DFT results

Compound; Symmetry; Functional; Result
tetragonal Au2Cs5Po; I4/mcm, no. 140; r²SCAN; resistivity times mean free path along worst axis 87.9 ×10⁻¹⁶ Ω m²
monoclinic AlPd2Zn6; C2/m, no. 12; r²SCAN; "nearest neighbours (Zn–Zn) 2.54 Å; nearest neighbours (Pd–Al) 2.57 Å"